Calculated properties

According to HSE06, silver at the aluminum position in GaAl$_7$N$_8$ in Cm (chemically ordered alloy, 2a site, 4 N neighbors, mean bond length 1.90 Å) has a ZPL position for electron capture by a center of charge -1 of 2.82 eV, an E$_{rel}$ (e⁻ capture at q = -1) of 0.61 eV, a mean phonon energy of the q → q − 1 electron-capture transition with q = -1 of 77 meV, a lower bound on the Huang–Rhys factor S for electron capture in charge state -1 of 7.9, a classical barrier for electron capture by multiphonon emission at a center of charge -1 of 2.02 eV and a photoluminescence peak energy for radiative recombination of a conduction-band electron with the defect in charge state -1 of 2.21 eV.
At the DD-r2SCAN level, manganese at the hafnium position in HfSiO$_4$ (hafnium silicate) in I4$_1$/amd (total magnetization (μB): 3 for q = 0, 4 for q = -1) shows an offset ΔQ of the potential energy curve minima for charge states 0 and -1 of 2.62 amu^½ Å and a largest single-atom relaxation between charge states 0 and -1 of 0.24 angstrom.
According to HSE06 ΔSCF on r2SCAN+rVV10 geometries, a surface O atom (bonded to 3 Hf, and to Ta of the adsorbate; 1.2 Å below the adsorbate-free surface's top heavy atom) beside intact adsorbed TaF5 on hydroxylated monoclinic HfO$_2$ (-111) facet with 2.3 terminal OH and 2.3 μ-OH groups per nm² (coverage = 0.76/nm2) (remark: its lab check passed, but had no case like this; partly dissociated, with a bond stretched by over 18%; a bond of the surface opens) has an E$_B$(O 1s) (adsorbate-free surface E$_{vac}$ = 0, calibrated to one experimental line) of 535.97 eV and a ΔBE(O 1s) vs. the substrate peak of 0.77 eV.
According to LAK on r2SCAN geometries, an In atom (bonded to 5 O at 2.01 to 2.21 Å) in amorphous indium gallium zinc oxide with an atomic ratio of In:Ga:Zn = 3:1:1 (defect-free quenched configuration #6) (remark: such values missed their lab check, which had only other elements; a learned potential made the glass; the sign means little, as η is near 1) has a QCC C_Q for In-115 of 239 MHz.
According to RPBE on r2SCAN geometries, iron at the carbon position in Ta$_2$C (tantalum hemicarbide) in P-3m1 (remark: not checked against measurements) has a Fe impurity formation energy, referenced to bulk Fe and diamond of 6.38 eV.
At the r2SCAN+rVV10 on rescaled rev-vdW-DF2 geometries level, Al/Ni-terminated NiAl(110) with N in a subsurface interstitial position (least tightly bound of 4 adsorbed N per cell (5.7 per nm²), incorporated at its most favorable site up to 2.15 Å into the slab, with the others kept on the surface) (remark: the same calculation in rev-vdW-DF2 missed its lab check on pure metals) shows a ΔE vs. N(ads) of 0.44 eV.
According to HSE06 band edges on the r2SCAN+rVV10 line-up, a ferroelectric o-phase (Pca21) Hf$_{0.5}$Zr$_{0.5}$O$_2$ (001) layer between two grounded Ti-terminated TiN (111) contacts (8 cation planes thick, ordered alloy, rock-salt TiN strained to fit the film, abrupt single-domain model, polarization counted from cubic fluorite, with Nb in place of all the outermost cations and 1/2 O added for each outermost cation at its top interface, polarized away from the top interface) (remark: this method missed its lab check; the film became distorted at an interface) has an electron SBH at the interface on the tail side of the polarization vector of 2.05 eV, an n-type SBH (polarization into the interface) of 0.78 eV, a Schottky barrier for holes Φ$_{Bp}$ (P away from the contact) of 3.68 eV and a hole SBH at the interface on the head side of the polarization vector of 4.96 eV.
At the r2SCAN+rVV10 level, the band of the symmetric C-H stretch of CH3 bonded to O (3 modes per cell) at the reacting site after the step O-H* + Si(nPr)(OMe)3 → O-Si(OMe)3* + C3H8 on hydroxylated α-cristobalite SiO$_2$(101) (single silanols, 4.9 OH/nm²) (1.6 nm² surface cell) (remark: the product may have lower forms) shows an average bond length for the stretching mode of 1.092 angstrom and a longitudinal interatomic force constant (Cartesian IFC) of the bond of 30.1 eV/Å².
According to r2SCAN molecular dynamics, the Te primary knock-on atom (PKA) in Sb$_2$Te$_3$ (antimony telluride) (tetradymite structure, 3 bonded Sb neighbours, 140-atom simulation cell, 0 K, lattice from r2SCAN+rVV10, PKA velocity along [-1 0.34 0.66 -0.45], misaligned 100° from the nearest bond direction, straight-line closest approach 1.7 Å to the Te atom 3.5 Å downstream, single MD trajectory after a 17.2 eV recoil) has an excess potential energy over the defect-free crystal at t = 881.63 fs of 6.42 eV.
At the r2SCAN on HSE06 geometries level, the carbon–vacancy complex (C$_{N}$–V$_{N}$) in hexagonal boron nitride (at the measured lattice, charge +1, spin 1/2, about Cs symmetry, nucleus: B with 2 N at 1.43 to 1.44 Å and 1 C at 1.51 Å, 1.51 Å from the atom with the most spin) (remark: in a test radical the isotropic part was over 25% off the all-electron value) shows a ¹¹B Fermi contact term A$_{iso}$ of -21.9 MHz and an A$_{dip}$(¹¹B) (A∥ = A$_{iso}$ + 2A_dip) of -1.55 MHz.
At the r2SCAN ΔSCF level, the strontium–vacancy complex (Sr$_{La}$–V$_{O}$) in hexagonal lanthanum oxide (charge +1, on the O site with 4 La at 2.37 to 2.45 Å, atom: O with 5 La at 2.63 to 2.78 Å and 1 Sr at 2.68 Å, 2.7 Å from the defect) (remark: such values missed their lab check) shows an O 1s core-level shift relative to the same site in the perfect crystal of -0.01 eV, an O 1s BE shift referenced to the mean over O sites in the pristine host of -0.27 eV, an O 1s BE shift due to initial-state effects, relative to the same lattice site in the pristine bulk of -0.05 eV and a screening contribution to the O 1s binding-energy shift with respect to the corresponding site in the pristine crystal of 0.04 eV.
At the LAK on r2SCAN geometries level, InGaZnO$_4$:Br (R3m, 6.25% substitution on the O site, [Br] = 3.1×10²¹ cm⁻³) (Ga and Zn each in their own layers, supercell of neutral dopants, 3m dopant site with 1 Ga and 3 Zn nearest neighbors, lattice constants from undoped r2SCAN, SOC not included) (remark: the same calculation in HSE06 missed its lab check; the structure may be peculiar to so small a cell) shows a computed dopant-induced band-gap change ΔE$_g$ between host-derived band edges of 0.279 eV.
At the rev-vdW-DF2 level, an ordered monolayer of C6H6O (R-OH → RO* + H*, R = phenyl, H* on a surface anion) on clean (-111) surface of monoclinic ZrO$_2$ (coverage 2.25 molecules nm⁻², 1 per surface cell) (remark: this kind of calculation missed its lab check; such tilts were far too large) shows an angle between the chain axis and the surface normal of 62 °.
At the RPBE//rev-vdW-DF2 level, breakdown of Ir(CH$_2$CHCH$_2$)(CO)$_3$* into Ir(CH$_2$CHCH$_2$)(CO)$_2$* and CO* on an Ir(111) surface carrying a preadsorbed O layer of 7.4 atoms per nm² (supercell area of 1.61 nm²) (remark: a ligand is bound by another atom than usual; an adsorbed state may be short-lived) shows an activation energy from the adsorbed reactant of 0.02 eV.
At the RPBE//r2SCAN+rVV10 level, the removal of one surface atom as SiH3(g) on Si(110)-H surface with 9.6 nm⁻² of additional adsorbed H on top of one H per top Si atom (1.25 nm² supercell) (remark: not checked against measurements; a rebuilt layer, which a real surface needn't reach; an upper bound) shows a removal energy at the easiest site found, with any ligands taken from the surface of 2.28 eV.
At the DLPNO-CCSD(T)/CBS//B3LYP-D4 plus ωB97M-V/SMD solvation level, acid hydrolysis of the Si–O bond in the SiO$_2$ cluster model Si(OH)F$_2$-OSiH$_3$ by aqueous H$_3$O⁺ (no extra explicit waters, [etchant] = 1 mol/L, by an associative mechanism) (remark: this method missed its lab check; with so few waters the separated reactants lie too high, so the etchant seems too reactive) shows a ΔG of the reactant complex vs. separated reactants (25 °C) of 13.3 kJ mol⁻¹, a Gibbs free energy of the first transition state (Si-O bond formation and H transfer) relative to the separated reactants at 25 °C of 99.2 kJ mol⁻¹, a ΔG(separated reactants → intermediate adduct) at 25 °C of 63.1 kJ mol⁻¹, a ΔG(TS2, Si–O cleavage + H transfer) vs. separated reactants at 25 °C of 95.7 kJ mol⁻¹ and a G$_{rel}$ of the product complex (25 °C, reference: infinitely separated reactants) of 50.5 kJ mol⁻¹.
According to r2SCAN+rVV10//rev-vdW-DF2, the reaction Al(N(CH3)2)(hfac)* → Al(hfac)* + N(CH3)2* on Al/Cu-terminated θ-CuAl2(101) (hfac: hexafluoroacetylacetonate) (remark: this method puts whole depositions too far uphill) has a reaction energy with each species adsorbed separately of 0.52 eV.
According to optB88-vdW//rev-vdW-DF2, the formation of SiH$_2$I* and I* from SiH$_2$I$_2$* on the Ni/Si-terminated NiSi(111) slab with Ni preadsorbed at an areal density of 7.8 nm⁻² (supercell area of 1.16 nm²) (remark: the same calculation in rev-vdW-DF2 missed its lab check on clean surfaces' barriers; the surface itself rearranges; an adsorbate has partly split; an adsorbed state may be short-lived; it may split as it lands; the path may rise further; only an estimate, as no saddle converged; further bonds break past the saddle) has an activation energy from the adsorbed reactant of 0.04 eV.
According to r2SCAN on r2SCAN+rVV10 geometries, the reaction Ge-Se + H2 → Ge-H + H-Se of one molecule with one Ge-Se bond in amorphous GeSe (at one 2.4 Å bond picked for a low product, with the attacked Ge bonded to 4 Se, and the leaving Se to 2 Ge at an angle of 94° to the bond) (remark: not checked against measurements; a learned potential made the glass) has a relative energy ΔE of the reactant complex (free gas + empty glass = 0) of 0.27 eV.
At the optB88-vdW//rev-vdW-DF2 level, the reaction H2* + Cl* → HCl* + H* on Al-terminated RuAl(100) precovered with 5.6 Cl per nm² (supercell area of 1.07 nm²) (remark: the same calculation in rev-vdW-DF2 missed its lab check on clean surfaces' barriers; the search may have missed a lower arrangement of the layer) shows a reaction barrier referenced to the separately adsorbed reactants of 1.14 eV.
At the r2SCAN-D4//ωB97X-D3(BJ) (ωB97X-V for some structures) level, the product complex of the gas-phase ligand exchange Mo(N(CH3)2)4 + AlCl3 → Mo(N(CH3)2)3Cl + Al(N(CH3)2)Cl2 (total electron spin 0) (remark: not checked against measurements; spin-contaminated) shows an enthalpy at 298 K with respect to the infinitely separated reactants of -174.4 kJ mol⁻¹.
At the LAK on r2SCAN geometries level, a Ga atom (bonded to 4 O; 3.74 Å from the defect) at an O vacancy (charge +2; the missing O was bonded to 3 Ga; nearest metals Ga at 1.6 Å, Ga at 2.3 Å, Ga at 3.0 Å, Ga at 3.2 Å and Ga at 3.3 Å) in amorphous In-Ga-Zn oxide (In:Ga:Zn = 1:4:1) (remark: such values missed their lab check; a learned potential made the glass; includes a lasting rearrangement of the glass) shows a ⁷¹Ga QCC (C_Q) of 20.5 MHz.
According to TASK on r2SCAN geometries, InAlP2 (P-4m2) with Cd on 12.5% of the Al sites (1.4×10²¹ cm⁻³) (ordered alloy, periodic array of neutral dopants, at the undoped r2SCAN lattice, no spin-orbit coupling) (remark: not checked against measurements) has a Fermi energy measured down from the top of the valence band in the dopant-free host with as many holes and a uniform neutralizing background of 0.303 eV.
At the r2SCAN level, C$_{i}$ migration in MoN (molybdenum mononitride) in Pnma (ground state C on a N site with that N atom ejected, highest saddle for diffusion in the (100) plane, C coordinated by 2 N) shows a C Bader charge of -0.15 e and a V$_{Bader}$(C) of 6.0 Å3.
According to G0W0@ωB97X-D3(BJ)//ωB97X-D3(BJ), gaseous SnFBr (name: bromofluorotin) (remark: not checked against measurements) has an electron binding energy of occupied level 8, numbered downward from the highest with degenerate levels taken together of 34.9 eV.
According to DD-r2SCAN, the lithium–sodium complex (Li$_{Mg}$–Na$_{Mg}$) in rock-salt magnesium oxide (lowest-energy configuration for each charge state) (remark: the supercell may bias an open shell's anisotropy; not checked against measurements) has a biaxial strain coefficient of the defect formation energy ((001) plane, tensile positive), lowest value over all orientations, charge state 0 of -115 meV/%, a maximum dE_f/dε over defect orientations for biaxial tensile strain in the (001) plane, charge state 0 of -96 meV/%, a dE_f/dε for uniaxial stress ∥ [110] (ε > 0 in tension, q = 0, min. over orientations) of -89 meV/% and a strain derivative of the defect formation energy for uniaxial stress along [110] (tensile strain positive), charge state 0, maximum over defect orientations of -19 meV/%.
According to binary-encounter-Bethe (BEB) theory on Hartree-Fock orbitals with an ωB97M-V threshold, gaseous NiO(OH) (name: hydroxooxonickel) (remark: not checked against measurements; its ionization threshold is unsure) has a k$_{iz}$ (Maxwellian, T$_e$ = 2 eV) of 5.3e-17 m³/s, a k$_{iz}$ (Maxwellian, T$_e$ = 3 eV) of 5.8e-16 m³/s and a k$_{iz}$ (Maxwellian, T$_e$ = 5 eV) of 4.8e-15 m³/s.
At the binary-encounter-Bethe (BEB) theory on G0W0 levels//ωB97X-D3(BJ) level, gaseous GaF3(CO) (name: carbonyltrifluorogallium) (remark: not checked against measurements) shows an electron energy E$_{max}$ at peak ionization cross section of 116 eV.
At the HSE06 level, the aluminum–lithium complex (Al$_{Zn}$–Li$_{Zn}$) in InGaZnO$_4$ (IGZO) in P2/m (cation-ordered cell, M = 1 μB at charge +1, M = 0 μB at charge 0) (remark: such energies were too low in their lab check) shows a photon energy of vertical emission on electron capture at charge +1, if radiative of 1.33 eV and an E$_{opt}$ (vertical), hole photoionization to the valence band from charge +1 of 1.69 eV.
At the HISS level, an N dangling bond (backed by two Si) near the interface of Si3N4 on the polar faces of Al0.25Ga0.75N (4.6 Å into the amorphous Si3N4 from interface 2, the N face, (000-1), of Al0.25Ga0.75N against Si3N4) (remark: one site in one model; the same calculation in HSE06 missed its lab check) shows an E(0/-1) − E$_V$, with E$_V$ of Al$_{0.25}$Ga$_{0.75}$N of 2.03 eV.
At the DD-PBE0 on HSE06 geometries level, the phosphorus–vacancy complex (P$_{Si}$–V$_{Si}$) in zinc-blende silicon carbide (3C polytype, charge 0, spin 3/2, about Cs symmetry, nucleus: C with 1 P at 1.75 Å and 2 Si at 1.86 Å, 3.4 Å from the atom with the most spin) shows a carbon-13 contact hyperfine coupling of 42.6 MHz, an axial component b of the carbon-13 hyperfine tensor (A∥ = a + 2b) of 11.8 MHz and an atomic spin population (Voronoi partitioning) of 0.393 electrons.
At the r2SCAN+rVV10 level, the band of the symmetric Hf-Cl stretch of Cl bonded to Hf (mixed with the antisymmetric In-O stretch of OH bonded to three In; one mode per cell) at the reacting site after the step O-H* + HfCl4 → O-HfCl3* + HCl on hydroxylated bixbyite In$_2$O$_3$(111) slab carrying 3.4 bridge-bonded OH per nm² (1.8 nm² surface cell) (remark: the product may have lower forms; less sure, as it couples to atoms that were held) shows a proportion of the band due to the named motion of 68 %.